{"compound": "tetragonal LaPt3 intermetallic", "space_group": "I4_1/amd", "method": "r2SCAN", "density [g/cm³]": 14.10, "energy above competing phases [meV/atom]": -5, "cohesive energy [eV/atom]": 6.27, "states at Fermi level [per eV per atom]": 0.63}
{"compound": "triclinic strontium tin fluoride Sr2SnF6", "space_group": "P-1", "method": "r2SCAN+rVV10", "volume [Å³ per atom]": 16.1}
{"compound": "AuMoS2", "space_group": "P-6m2", "method": "PBE", "density [g/cm³]": 8.40, "cohesive energy [eV/atom]": 4.35, "states at Fermi level [per eV per atom]": 0.34}
{"compound": "monoclinic Pb3(BO3)2 (001)", "space_group": "C2/m", "method": "r2SCAN+rVV10", "semilocal electron affinity [eV]": 2.29, "semilocal ionisation energy [eV]": 5.32}